When the band of the O-H stretch of weakly hydrogen-bonded OH bonded to Si (the higher in wavenumber of 2 such; one mode per cell) at the reacting site before the step O-HfI3* + H2S → O-HfI2(SH)* + HI (earlier: HfI4 binds at O-H and loses I as HI) on α-cristobalite SiO2(101) with 4.9 single silanols per nm² (1.6 nm² cell) is calculated with r2SCAN+rVV10, the average length of the stretching bonds is 0.963 Å, the Cartesian interatomic force constant along the bond is 49.4 eV/Å² and the H-bond length d(H···O) is 2.49 Å.